Calculated properties

Formula & Space group & System & Method & Remark & Result \\
\hline
an extra O atom in amorphous Ni60Nb40 & - & mean over cells & r²SCAN on a learned potential's geometries & an unconverged hop may be higher; a learned potential made the glass & average hopping distance along the lowest-barrier endless path 1.5 angstrom \\
vapor-phase conversion of IrCl3 into Ir(SiH3)2Cl3 via Si2H6 oxidative addition & - & - & CCSD(T)//ωB97X-D3(BJ) & the same calculation in ωB97M-V missed its lab check on transition metals' reaction enthalpies; a species has a lower, rearranged form; strong spin-orbit coupling is left out & heat of reaction ΔH at 298 K -178.9 kJ mol⁻¹ \\
c-indium oxide & - & zinc–zirconium defect pair (Zn$_{\mathrm{In}}$–Zr$_{\mathrm{In}}$), charge +1, spin 1/2, on the In site with 6 O at a mean 2.19 Å and the In site with 6 O at a mean 2.19 Å, about C1 symmetry, nucleus: O with 3 In at 2.17 to 2.27 Å, with the most spin & r²SCAN on HSE06 geometries & - & e²qQ/h for ¹⁷O -10.9 MHz; atomic spin population (Voronoi partitioning) 0.721 electrons \\
F-terminated m-ZrO$_2$(-111) (18.0 F nm⁻²) & - & reaction Zr* + 4 F* + 4 HNMe2(g) → Zr vacancy + Zr(NMe2)4(g) + 4 HF(g) at a top Zr atom (originally bonded to 6 F; already out on the surface, 6.4 Å from its lattice site), on a reconstructed surface, cell area 1.33 nm² & HSE06-D3(BJ)//r²SCAN+rVV10 & r2SCAN+rVV10 missed its lab check on which materials etch; the surface has many rebuilt forms, and lower ones may exist; the surface is metastable, as it has a lower form & overall reaction energy per atom removed 7.09 eV \\
cubic titanium carbide (TiC) & Fm-3m, no. 225 & vacancy-assisted potassium migration, Ti-site substitutional–vacancy pair, vacancy also on the Ti site & r²SCAN & this method missed its lab check; an upper bound; a lower path may be missing & diffusion activation energy at constant vacancy concentration 0.34 eV \\
twofold-coordinated N with a dangling bond (bonded to two Si) near Si$_3$N$_4$/GaN interfaces on polar GaN faces & - & 2.7 Å into amorphous Si$_3$N$_4$ from interface 1 (Ga face, (0001), of GaN) & TASK & one site in one model; one charge is only metastable; the glass itself may hold the carrier; the carrier is trapped on other atoms nearby; the same calculation in HSE06 missed its lab check & (+1/0) charge transition level above the VBM of GaN 0.18 eV \\
(2×2)-O_fcc/Ir(111) at θ_O = 0.25 & - & C atom (bonded to H and 2 C, and to Ir of the surface; one of 3 alike) of intact adsorbed CpH, at a coverage of 0.98/nm² & RPBE ΔSCF on r²SCAN+rVV10 geometries & not checked against measurements; a bond of the surface opens & core-level C 1s binding-energy shift (relative to C bonded to H and 2 C in gaseous CpH, a mean over 3 such atoms, after adding the adsorbate-free surface's work function) -0.86 eV \\
amorphous phase of GeSe & - & reaction Ge-Ge + H2O → Ge-OH + H-Ge of one molecule with one Ge-Ge bond, representative site, bond length 2.47 Å, first shell of attacked Ge: 2 Se + 2 Ge, first shell of leaving Ge: 2 Se + 2 Ge at 91°, 102°, 151° to the bond & rev-vdW-DF2 on r²SCAN+rVV10 geometries & the same calculation in r2SCAN+rVV10 missed its lab check on reaction energies; a learned potential made the glass & E(product) − E(empty glass) − E(free molecule) 1.30 eV \\
reaction Ti(CH3)Cl3* → Ti(CH2)Cl3* + H* on Al-terminated γ-TiAl(110) precovered with 6.6 C2H5 per nm² & - & in-plane cell area 1.37 nm² & RPBE//rev-vdW-DF2 & the surface itself rearranges; the layer rearranges into a higher form than its reference, and a lower one may exist; may include a further rebuilding of the surface; it binds differently on the clean surface & change in transition-state energy from the clean surface, with both energies relative to the gas 3.60 eV \\
In-Ga-Zn oxide (amorphous, 3:2:1 metal atomic ratio) & - & O atom (bonded to 2 In and 1 Ga; 3.67 Å from the defect) at an O vacancy (charge +2; the missing O was bonded to 1 In and 2 Ga; nearest metals In at 2.3 Å, Ga at 2.3 Å, Ga at 2.4 Å, In at 2.9 Å and In at 3.4 Å) & r²SCAN & not checked against measurements; a learned potential made the glass; includes a lasting rearrangement of the glass; without the cell's charged background, about 0.2 eV higher per unit of positive charge; with the core hole its sign may differ & initial-state O 1s core-level binding energy shift relative to the O average in the defect-free film 0.03 eV; O 1s binding energy shift in the initial-state approximation, relative to the same atom without the defect -0.05 eV \\
beta-gallium oxide & C2/m, no. 12 & lithium–sulfur defect pair (Li$_{\mathrm{Ga}}$–S$_{\mathrm{O}}$), most stable geometry for each charge state & r²SCAN & not checked against measurements & defect relaxation volume for q = 0 7.5 Å^3; biaxial strain coefficient of the formation energy, (001) plane, tensile strain positive, charge state q = 0 -79 meV/%; dE_f/dε (uniaxial stress ∥ [100], tensile ε > 0, q = 0) -48 meV/% \\
amorphous SiO$_2$ containing one OH for every six silicon atoms (simulated as Si$_{36}$O$_{75}$H$_6$) & - & reaction Si-OH + HBr → Si-Br + H2O of one molecule with one Si-OH bond, at a representative 1.61 Å Si–O bond, with the attacked Si coordinated by 4 O, and the leaving O by 1 H and 1 Si at 125° to that bond & r²SCAN+rVV10 & this method missed its lab check on reaction energies; the glass is a bond-switching model & Gibbs free energy of reaction at 25 °C with the byproduct released to the gas phase and each gas at 1 bar 0.52 eV; Gibbs free energy of reaction at 400 °C with the byproduct released to the gas phase and each gas at 1 bar 0.48 eV; Gibbs free energy of reaction at 900 °C with the byproduct released to the gas phase and each gas at 1 bar 0.44 eV \\
amorphous indium-zinc oxide (1:1 In:Zn) & - & Zn atom (bonded to 4 O; 3.26 Å from the defect) at an O vacancy (charge 0; the missing O was bonded to 4 In; nearest metals In at 1.4 Å, In at 2.0 Å, In at 2.4 Å, In at 2.5 Å and Zn at 3.3 Å) & HSE06 on r²SCAN geometries & such values missed their lab check; a learned potential made the glass & ⁶⁷Zn quadrupole coupling constant (C_Q) 17.0 MHz \\
quartz (silica) & P3$_2$21, no. 154 & nitrogen–lithium defect pair (N$_{\mathrm{O}}$–Li$_{\mathrm{i}}$), most stable geometry for each charge state & DD-r²SCAN & the supercell may bias an open shell's anisotropy; not checked against measurements & slope of defect formation energy vs. (001) biaxial tensile strain, charge state +1, Fermi level at VBM -35 meV/%; minimum ∂E$_{form}$/∂ε over orientations, uniaxial tension along [100] with lateral relaxation, charge state +1, Fermi level at E$_v$ -30 meV/%; max. dE_f/dε over orientations (uniaxial stress ∥ [100], tensile ε > 0, q = +1, E$_F$ = E$_{VBM}$) -5 meV/% \\
CH$_3$CH$_2$I* → C$_2$H$_5$* + I* on Ru(0001) precovered with 9.8 O/nm² & - & in-plane cell area 1.02 nm² & harmonic transition-state theory on rev-vdW-DF2 & this method missed its lab check on clean surfaces' barriers; the layer rearranges into a higher form than its reference, and a lower one may exist; a structure isn't fully relaxed & log10 k$_b$ (s⁻¹ per site, unit coverages) at 300 °C 3.3 \\
tetragonal MgZnSe$_2$ & P-4m2, no. 115 & tantalum in an interstitial position, ordered phase of the alloy & HSE06 & - & shortest Ta–Se bond length, q = +3 2.64 angstrom; shortest Ta–Se bond length, q = +2 2.74 angstrom; shortest Ta–Zn bond length, q = +1 2.54 angstrom; shortest Ta–Se bond length, q = 0 2.46 angstrom \\
gaseous SiF2(SH) & - & name: difluoro(sulfanyl)silicon & binary-encounter-Bethe (BEB) theory on G0W0 levels//ωB97X-D3(BJ) & not checked against measurements & total electron ionization cross section at 70 eV 8.62 Å²; total electron ionization cross section at 100 eV 8.57 Å²; total electron ionization cross section at 200 eV 7.07 Å²; total electron ionization cross section at 500 eV 4.31 Å²; total electron ionization cross section at 1000 eV 2.65 Å² \\
In-Ga-Zn oxide (amorphous, 3:1:1 metal atomic ratio) & - & Ga atom (bonded to 4 O; 2.57 Å from the defect) at interstitial H (charge -1; as a hydroxyl; nearest metals Ga at 2.6 Å, Ga at 2.7 Å, In at 2.7 Å, In at 2.8 Å and In at 3.2 Å) & r²SCAN & not checked against measurements; a learned potential made the glass; metals trap two of the electrons, and in HSE06 such forms are almost never as stable as charge +1; without the cell's charged background, about 0.2 eV higher per unit of positive charge; with the core hole its sign may differ & initial-state Ga 1s core-level binding energy shift relative to the Ga average in the defect-free film -0.10 eV; Ga 1s binding energy shift in the initial-state approximation, relative to the same atom without the defect -0.07 eV \\
wurtzite GaN & P63mc & Os on Ga's site, charge +3, spin 1, about C3v symmetry, nucleus: N with 1 Os at 1.88 Å and 3 Ga at 2.08 Å, 1.88 Å from the atom with the most spin & DD-PBE0 on HSE06 geometries & - & isotropic ¹⁴N hfcc 0.88 MHz; ¹⁴N anisotropic hyperfine constant b (A∥ = a + 2b) -2.59 MHz; quadrupolar coupling constant C$_Q$ for nitrogen-14 1.24 MHz; atomic spin population (Voronoi partitioning) 0.168 electrons \\
β-phase Si$_3$N$_4$(0001) at coverages of 6.0 NH$_2$ nm⁻² and 6.0 NH nm⁻² & - & reaction N-Ta(NtBu)(NEt2)2* + NH3 + NH3 → N-Ta(NtBu)(NH2)(NEt2)* + HNEt2 + NH3 (co-reactant's ligand exchange; following N-H* + Ta(NtBu)(NEt2)3 → N-Ta(NtBu)(NEt2)2* + HNEt2; the grafted Ta is bonded to one NH of the surface), in-plane supercell area of 1.50 nm² & transition-state theory on r²SCAN+rVV10 & this method missed its lab check on barriers & log10 of the rate constant (s⁻¹) for reaction from the adsorbed state at 100 °C -4.7; log10 of the rate constant (s⁻¹) for reaction from the adsorbed state at 200 °C -1.7; log10 of the rate constant (s⁻¹) for reaction from the adsorbed state at 300 °C 0.2; log10 of the rate constant (s⁻¹) for reaction from the adsorbed state at 400 °C 1.5 \\
In-Ga-Zn oxide (amorphous, 2:1:1 metal atomic ratio) & - & In atom (bonded to 5 O; 3.92 Å from the defect) at an O vacancy (charge 0; the missing O was bonded to 1 In and 2 Ga; nearest metals Ga at 1.1 Å, Ga at 1.7 Å, In at 2.6 Å, In at 3.0 Å and Zn at 3.3 Å) & r²SCAN & not checked against measurements; a learned potential made the glass; with the core hole its sign may differ & initial-state In 1s core-level binding energy shift relative to the In average in the defect-free film 0.39 eV; In 1s binding energy shift in the initial-state approximation, relative to the same atom without the defect -0.04 eV \\
an NbOI2-type monolayer of NbOClI (Cl above, I below) & - & relaxed from a polar start & r²SCAN & not checked against measurements & valence band maximum with respect to the top-surface vacuum level -6.353 eV; conduction band minimum relative to the top vacuum level -5.278 eV \\
gaseous Cr(CO)4(PF3)⁻ & - & doublet, anion of: tetracarbonyl(trifluorophosphine)chromium & ωB97X-D3(BJ) & - & Cr partial atomic charge (Hirshfeld) 0.08 e; sum of the C and O Hirshfeld charges in each carbonyl ligand -0.22 e; Hirshfeld charge of the trifluorophosphine ligand -0.24 e; Cr Hirshfeld spin population 0.41; Hirshfeld spin density on each carbonyl ligand 0.15; Hirshfeld spin population on the phosphorus trifluoride ligand -0.01 \\
bromellite (beryllium oxide) & - & boron–fluorine defect pair (B$_{\mathrm{Be}}$–F$_{\mathrm{O}}$), in the q = 0 charge state & r²SCAN & such values missed their lab check, which had only other elements & initial-state Be 1s core-level binding energy shift relative to the pristine crystal for an atom 2.3 Å from the defect center 0.58 eV; Be 1s core-electron binding energy shift ΔCEBE referenced to defect-free bulk (initial-state model, mean of 2 atoms at a distance of 2.4 Å from the defect centre) 0.56 eV; initial-state Be 1s core-level shift (CLS, binding-energy scale) from the perfect lattice for one atom in the shell 3.1 Å from the defect center, ranked 3rd of the shell's 3 site classes by decreasing value -0.76 eV; initial-state Be 1s BE shift vs. pristine bulk (2-atom average, 3.1 Å from defect center, 2nd highest value of 3 site types there) 0.09 eV; initial-state Be 1s ΔBE referenced to the defect-free host (1 atom, distance to defect center 3.1 Å, algebraic maximum over 3 nonequivalent sites at that distance) 0.18 eV; initial-state Be 1s core-level binding energy shift relative to the pristine crystal for an atom 5.3 Å from the defect center -0.47 eV \\